Computed values

DD-PBE0 on HSE06 geometries predicts that the point defect Re_Ga in GaN (charge +2, spin 1, about C3v symmetry, nucleus: Ga with 4 N at 1.92 to 2.04 Å, 3.21 Å from the atom with the most spin, mean of 3 alike) (remark: the isotropic part lacks core polarization) has an A_iso(⁶⁹Ga) of 46.0 MHz and an axial hyperfine coupling constant b of ⁶⁹Ga (with A∥ = a + 2b) of 3.69 MHz.